Computed values

Formula & Space group & System & Functional & Result \\
\hline
MoNb$_{2}$C & No. 63 & in the unit cell of MoCr$_{2}$C & DFT-r2SCAN & DOS near E$_{F}$ (about ±0.2 eV) 0.421 states/eV per atom \\
ordered TiTa$_{0.5}$Nb$_{0.5}$CuAl$_5$ & I4/mmm, no. 139 & - & HISS & calculated band gap E$_{g}$ 0.00 eV \\